DFT results

crystal, symmetry, case, functional, result, expt.
SnW3S8, "P-6m2, hexagonal", -, PBE+D3(BJ), volumetric mass density 6.957 g/cm^3; mean nearest-neighbour distance 2.450 Å; lattice constant a 3.256 Å; lattice parameter c 24.09 Å; average of the 6 shortest interatomic distances from the Sn site 2.513 Å, -
ReWO6, "P4/mmm, tetragonal", -, MACE-MPA-0 (machine-learned potential), min. optical phonon freq. at Γ (imag. as negative) -42.36 cm⁻¹, -
NbSSe, P-6m2, "+1.5% uniaxial strain along [1-100], other dimensions held", PBE+D3(BJ), computed bandgap energy 0.0 eV, -
RuAg, "Pmmn, orthorhombic", -, PBEsol, volumetric mass density 11.65 g/cm^3; mean nearest-neighbour distance 2.677 Å, -
zinc-blende BiGa, -, -3% equibiaxial strain in (110), PET-MAD-S 1.6 (machine-learned potential), min. optical phonon freq. at Γ (imag. as negative) 192.2 cm⁻¹, -
Sc4Se3Te3, C2, -, PET-OMAD-S (machine-learned potential), bulk modulus K 32 GPa, -
GeTeO4, Cmmm, at 5 GPa, MS2, electron effective mass m* 0.81 m0, -
Ti5Se4, "I4/m, tetragonal", +0.75% equibiaxial strain in (001), r²SCAN, atomic volume 18 A^3/atom, -
Zn3Te2S, "Cmc2_1, orthorhombic", -, r²SCAN, volumetric mass density 5.295 g/cm^3; mean nearest-neighbour distance 2.447 Å; lattice constant a 12.45 Å; b-axis lattice constant 7.158 Å; lattice parameter c 6.808 Å; average of the 4 shortest interatomic distances from the Te site 2.644 Å, -
half-Heusler BiNiSc, "F-43m, cubic", -1.6% equibiaxial strain in (001), SevenNet-0 (machine-learned potential), min. optical phonon freq. at Γ (imag. as negative) 136.0 cm⁻¹, -
MoWS2Se2, "Pm, monoclinic", -, PBE+D3(BJ), lattice constant a 5.568 Å; b-axis lattice constant 3.224 Å; lattice parameter c 6.497 Å; volumetric mass density 7.488 g/cm^3; mean nearest-neighbour distance 2.442 Å; β (conventional cell) 107.4 °, -
Nb3Ru3CN5, "P4mm, tetragonal", -, AM05, average DOS within approximately ±0.4 eV of the Fermi level 0.526 states/eV per atom; maximum spin magnetic moment on a single atom 0.000 Bohr magnetons, -
Al2InAs3, "P3m1, trigonal", -, PET-MAD-S 1.6 (machine-learned potential), C44 29.94 GPa; Voigt-Reuss-Hill Poisson ratio ν_VRH 0.275; empirically predicted hardness H_V 5.099 GPa; longitudinal wave velocity of the polycrystalline aggregate 4.966 km/s; transverse acoustic velocity v_T in polycrystalline form 2.766 km/s; Debye temperature from elastic wave velocities 315.0 K, -
Si2GeSn, "P-4m2, tetragonal", "(110) biaxial strain, ε_∥ = +1%, ε_⊥ = 0", PET-MAD-S 1.6 (machine-learned potential), elastic strain energy 2.325 meV/atom; mean in-plane stress σ_∥ (positive = tensile) 1.481 GPa, -
TiSnSr2O6, "P4/mmm, tetragonal", initialized in the P4/mmm phase, r²SCAN, atomic volume 13 A^3/atom, -
CaF2-type NiSi2, -, -, PBEsol, lattice constant a 5.390 Å; volumetric mass density 4.871 g/cm^3; mean nearest-neighbour distance 2.334 Å, "a = 5.39 Å (fluorite), density = 4.83 g/cm³ (cubic, 298 K)"